r2SCAN run on La3Au2Al4 (C2/m, #12) finished: electrons per atom (filled shells, La 5d) = 2.2, band centre from the Fermi level (filled shells, La 5d) = -1.79 eV, electrons per atom (filled shells, La 4f) = 0.1, band centre from the Fermi level (filled shells, La 4f) = -1.42 eV, electrons per atom (filled shells, Au 5d) = 9.5, band centre from the Fermi level (filled shells, Au 5d) = -5.30 eV